DFT results

DD-PBE0 on HSE06 geometries predicts that the Al<sub>Si</sub>-Fe<sub>i</sub> associate in Si-I (charge 0, spin 3/2, about Cs symmetry, nucleus: Si with 4 Si at 2.32 to 2.35 Å, 4.82 Å from the atom with the most spin) has a ∫(ρ↑ − ρ↓) dV over the atom's Voronoi cell of 0.031 electrons.
scalar-relativistic r2SCAN gives an isolated neutral Kr–Pt atom pair (lowest electronic state found, the interaction energy over the bare nuclei's repulsion) (remark: not checked against measurements) a V(r)/[Z₁Z₂e²/(4πε₀r)] at a separation of 0.35 Å of 0.0828, a V(r)/[Z₁Z₂e²/(4πε₀r)] at a separation of 0.4 Å of 0.0652, a V(r)/[Z₁Z₂e²/(4πε₀r)] at a separation of 0.45 Å of 0.0517, a V(r)/[Z₁Z₂e²/(4πε₀r)] at a separation of 0.5 Å of 0.0408, a V(r)/[Z₁Z₂e²/(4πε₀r)] at a separation of 0.6 Å of 0.0260 and a V(r)/[Z₁Z₂e²/(4πε₀r)] at a separation of 0.7 Å of 0.0174.
transition-state theory on r2SCAN+rVV10 gives the reaction [C6H6N]* + MoOCl4 → Cl* + [C6H6N]MoOCl3 at a full inhibitor layer of aniline (bound by aniline + OH* → C6H6N* + H2O; 4.5 per nm²), less one molecule per cell, on amorphous Al2O3 with 7.2 OH per nm² (1.11 nm² cell, gas at 10 Pa) (remark: not checked against measurements; from a constrained structure, not a true saddle; one patch of a glass that a learned potential made; the slab has a lower form; with estimated vibrations) an Arrhenius activation energy of the reaction from the adsorbed state at 400 °C of 0.76 eV, a log10 A (s⁻¹), reaction from the adsorbed state, 400 °C of 13.2, a lg(k/s⁻¹) for the reaction starting from the adsorbed state, 400 °C of 7.5 and a log10 of the reaction probability per impingement at T = 400 °C of -1.0.
r2SCAN predicts that the point defect As<sub>Si</sub> in alpha-quartz SiO<sub>2</sub> (charge +1) (remark: such values missed their lab check) has an initial-state O 1s BE shift vs. the perfect crystal (avg. of 4 atoms, 1.7 Å from defect center) of 2.54 eV, an initial-state O 1s BE shift vs. the perfect crystal (avg. of 4 atoms, 3.5 Å from defect center) of 1.01 eV, an initial-state O 1s BE shift vs. the perfect crystal (avg. of 2 atoms, 3.6 Å from defect center) of 0.74 eV and an initial-state O 1s core-level shift ΔE<sub>B</sub> with respect to the perfect crystal for the atom at 3.9 Å from the defect centre of 0.93 eV.
r2SCAN+rVV10 gives wurtzite AlN with Ca on 4.17% of the cation sites and O on 4.17% of the anion sites (stress-free, one quasi-random Al46Ca2N46O2 cell, uniform polarization reversal through the layered hexagonal structure) (remark: this method missed its lab check; real films switch at far lower fields) a forward-switching intrinsic E<sub>c</sub>, from the steepest gradient of the energy–polarization path of 28.9 MV/cm and an intrinsic coercive field from the maximum slope of the switching path, backward of 29.1 MV/cm.
PBEsol ΔSCF on r2SCAN+rVV10 geometries predicts that an F atom (bonded to 2 Hf of the surface) of reacted ClF3 (split into ClF (with no bond to the surface) and 2 × F (on Hf)) on a-HfO<sub>2</sub> (6.7 OH/nm²) (coverage 0.84 per nm²) (remark: not checked against measurements; one small patch, and a learned potential made the glass; other products may be lower) has a ΔBE(F 1s) relative to the site-averaged value for F bonded to Cl in gas-phase ClF<sub>3</sub> of -4.30 eV.
PBE0-D3(BJ)//ωB97X-D3(BJ) predicts that the gas-phase dissociation CoCl2(NMe3) → CoCl(NMe3) + Cl (remark: not checked against measurements) has a BDE at 0 K of 3.84 eV.
r2SCAN+rVV10 predicts that the reaction Si2H6(g) → Si2H5* + H* (dissociative adsorption) at the two atoms of one dimer (bare Si and bare Si) on clean Ge(001)-2x1, Si top layer (2.56 nm² cell) (remark: not checked against measurements) has an adsorption energy before reaction (negative if bound) of -0.60 eV and an energy change on going from the separated reactants to the product of -2.53 eV.
ωB97X-D3(BJ) predicts that the gas-phase protolysis Ir(EtCp)(cod) + N2H4 → Ir(NH2NH)(cod) + EtCpH (EtCpH: 1-ethylcyclopentadiene, cod: 1,5-cyclooctadiene) has an entropy of activation at 298 K and 1 bar (singlet pathway, from separated reactants) of -176.7 J/(mol K) and a ZPE correction to the singlet barrier height measured from the isolated reactants of -6.3 kJ mol⁻¹.
HSE06 gives F occupying the oxygen site in a-Ga<sub>2</sub>O<sub>3</sub> (at an O site originally bonded to Ga at 1.86 Å, Ga at 1.86 Å, Ga at 1.91 Å, Fermi level at the conduction band minimum, against ½F2 and ½O2) (remark: a learned potential made the glass; not checked against measurements; one site in one model; includes a lasting rearrangement of the glass) an E<sub>f</sub> (q = -1) of 0.11 eV.
PW6B95-D3(BJ)//ωB97X-D3(BJ) predicts that the gas-phase ligand exchange Cu(iPr-amd) + AlCl3 → CuCl + Al(iPr-amd)Cl2 (iPr-amd: N,N'-diisopropylacetamidinate) (remark: not checked against measurements) has an enthalpy change from reactants to products at 298 K of -148.6 kJ mol⁻¹.
ωB97M-V//ωB97X-D3(BJ) predicts that gaseous H2S2 (name: disulfane) (remark: not checked against measurements) has a vertical detachment energy of the anion of 2.28 eV.
rev-vdW-DF2 gives the reaction Al(CH<sub>3</sub>)ClI* → AlClI* + CH<sub>3</sub>* on Al-terminated γ-TiAl(110) (remark: this method puts whole depositions too far uphill) a ΔE<sub>rxn</sub> (species adsorbed separately) of 0.26 eV.
r2SCAN ΔSCF on HSE06 geometries gives a Ga atom (bonded to 1 H at 1.56 Å and 3 As at 2.47 to 2.48 Å; 1.0 Å into the GaAs from the interface) in a stack of HfO<sub>2</sub>/GaAs(110) stack (remark: atoms' shifts narrowly missed their lab check; one small model of the interface) a Ga 2p core-level shift with respect to the mean binding energy in the GaAs interior of -0.45 eV.
LC-ωPBE-D3(BJ)/SMD//B3LYP-D4 predicts that the aqueous cleavage of the Ge-O bond of Ge(OH)2F-OSiH3 (a cluster model of SiGe's oxide) by acid hydrolysis with H3O⁺ (3 further explicit waters, etchant at 1 mol/L, associative path) (remark: this method missed its lab check; probably too high, as the hydronium must stay beside the bond) has a Gibbs free energy barrier at 25 °C (largest rise from the reactants or any preceding minimum) of 57.4 kJ mol⁻¹ and a log₁₀(k<sub>TST</sub>/s⁻¹) per bond (25 °C, [etchant] = 1 M) of 2.7.
r2SCAN gives an In atom (bonded to 5 O; 3.78 Å from the defect) at an O vacancy holding one H (charge +1; as H on metal; the missing O was bonded to 2 In and 2 Zn; nearest metals In at 2.1 Å, Zn at 2.2 Å, In at 2.5 Å, Zn at 2.7 Å and Zn at 2.7 Å) in amorphous In-Zn oxide (In:Zn = 1:3) (remark: not checked against measurements; a learned potential made the glass; without the cell's charged background, about 0.2 eV higher per unit of positive charge; with the core hole its sign may differ) an initial-state In 1s binding energy relative to the average for indium in the defect-free film of 0.22 eV and an In 1s binding energy shift without final-state effects, relative to the same atom in the absence of the defect of 0.02 eV.